Q: What does r²SCAN give for Pt3 Ru1 [Cmmm] (remark: without LO-TO splitting)?
A: The top optical phonon is 203 cm⁻¹.

Q: What does GFN1-xTB (tight binding) give for Ga2AlBAs4 [I-42m] (remark: without LO-TO splitting)?
A: The top optical phonon is 511 cm⁻¹.

Task: estimate the r²SCAN result for C3 Ge1 Si4 [P-43m] (pressure: 1.5 GPa) (remark: without LO-TO splitting).
Answer: top optical phonon 671 cm⁻¹

Task: estimate the GGA-PBEsol result for Ca4Nb2O9 [P63/m] (remark: without LO-TO splitting).
Answer: top optical phonon 798 cm⁻¹

Q: What does PET-OMat-S (machine-learned potential) give for Bi4 Hf3 Y4 Zr1 [C2/m] (remark: without LO-TO splitting)?
A: The top optical phonon is 178 cm⁻¹.

Task: estimate the GGA-PBEsol result for Co1 Mo2 Rh1 [Pmmm] (uniaxial ε_[001] = +3.6%, ε$_⊥$ = 0) (remark: without LO-TO splitting).
Answer: top optical phonon 203 cm⁻¹

Q: What does PBEsol+D3 give for barium hexafluorostannate [Fm-3m] (remark: without LO-TO splitting)?
A: The top optical phonon is 573 cm⁻¹.

Q: What does PET-OMAD-S+D3(BJ) (machine-learned potential) give for Li1 P1 Pb1 [P4/nmm] (remark: without LO-TO splitting)?
A: The top optical phonon is 362 cm⁻¹.

Task: estimate the r²SCAN result for As1 Bi3 In4 [R3m] (in the Ga$_4$AsBi$_3$ lattice) (remark: without LO-TO splitting).
Answer: top optical phonon 244 cm⁻¹

Q: What does MACE-MPA-0 (machine-learned potential) give for Au4 Ba1 Sr1 [Immm] (remark: without LO-TO splitting)?
A: The top optical phonon is 111 cm⁻¹.

Q: What does r²SCAN give for Ag4 Ga1 In1 Zn2 [Cmmm] (uniaxial ε_[001] = +1.5%, ε$_⊥$ = 0) (remark: without LO-TO splitting)?
A: The top optical phonon is 165 cm⁻¹.

Task: estimate the r²SCAN result for PdAl2 [Fm-3m] (+4.5% shear strain between [110] and [001]) (remark: without LO-TO splitting).
Answer: top optical phonon 283 cm⁻¹

Task: estimate the PET-MAD-S 1.6 (machine-learned potential) result for Mg4Au2In [R-3m] (remark: without LO-TO splitting).
Answer: top optical phonon 277 cm⁻¹

Task: estimate the SevenNet-l3i5 (machine-learned potential) result for orthorhombic chromium monoboride (under +2.4% shear between [100] and [010]) (remark: without LO-TO splitting).
Answer: top optical phonon 793 cm⁻¹

Task: estimate the GGA-PBEsol result for Lu1 N1 O2 Ti1 [I2$_1$2$_1$2$_1$] (remark: without LO-TO splitting).
Answer: top optical phonon 869 cm⁻¹

Task: estimate the HSE result for Au1 Bi1 O1 Te1 [Cmme] (pressure: 4.5 GPa) (remark: without LO-TO splitting).
Answer: top optical phonon 395 cm⁻¹

Task: estimate the PBEsol+U result for zinc aluminum selenide [P-42m] (+0.75% [110] uniaxial strain) (remark: without LO-TO splitting).
Answer: top optical phonon 400 cm⁻¹

Task: estimate the GGA-PBEsol result for Al2 B2 In1 N5 [Imm2] (+3% [001] uniaxial strain) (remark: without LO-TO splitting).
Answer: top optical phonon 940 cm⁻¹

Q: What does r²SCAN give for F3 H1 Na4 [Pm-3m] (remark: without LO-TO splitting)?
A: The top optical phonon is 832 cm⁻¹.

Task: estimate the HSE12s result for CaF2-type platinum dialuminide (-2.4% [001] uniaxial strain) (remark: without LO-TO splitting).
Answer: top optical phonon 321 cm⁻¹

Task: estimate the GGA-PBEsol result for Ba4 S5 Se1 [Cm] (remark: without LO-TO splitting).
Answer: top optical phonon 399 cm⁻¹

Q: What does GGA-PBEsol give for As4 Ga1 In4 Sb1 [R3m] (remark: without LO-TO splitting)?
A: The top optical phonon is 244 cm⁻¹.

Q: What does HSE give for C1 Cr2 La1 Si2 [P4/mmm] (-0.5% [001] uniaxial strain) (remark: without LO-TO splitting)?
A: The top optical phonon is 499 cm⁻¹.

Task: estimate the GGA-PBEsol result for Au1 La2 Pt1 [R3m] (remark: without LO-TO splitting).
Answer: top optical phonon 141 cm⁻¹

Task: estimate the SevenNet-0 (machine-learned potential) result for F6 Sc1 Zr1 [Fm-3m] (remark: without LO-TO splitting).
Answer: top optical phonon 457 cm⁻¹

Q: What does GGA-PBEsol give for Bi1 Li2 Rb1 [R-3m] (remark: without LO-TO splitting)?
A: The top optical phonon is 368 cm⁻¹.

Q: What does optB88-vdW give for cobalt disilicide [I4/mcm] (pressure: 4.5 GPa) (remark: without LO-TO splitting)?
A: The top optical phonon is 426 cm⁻¹.

Q: What does GGA-PBEsol give for Co1 Pd1 V6 [Pm-3] (remark: without LO-TO splitting)?
A: The top optical phonon is 313 cm⁻¹.

Task: estimate the HSE result for Ti2 Y1 [R-3m] (remark: without LO-TO splitting).
Answer: top optical phonon 286 cm⁻¹

Task: estimate the HSEsol result for Sc3RuAg2 [P4/mmm] (+2% uniaxial strain along [001], other dimensions held) (remark: without LO-TO splitting).
Answer: top optical phonon 305 cm⁻¹

Q: What does r²SCAN give for La6 O2 Pb3 [I4/mmm] (in the La$_6$Sn$_3$O$_2$ lattice) (remark: without LO-TO splitting)?
A: The top optical phonon is 285 cm⁻¹.

Task: estimate the r2SCAN+D3(BJ) result for AgO2F6 [P-1] (at 1 GPa) (remark: doubtful: the cell may not be fully relaxed; without LO-TO splitting).
Answer: top optical phonon 1830 cm⁻¹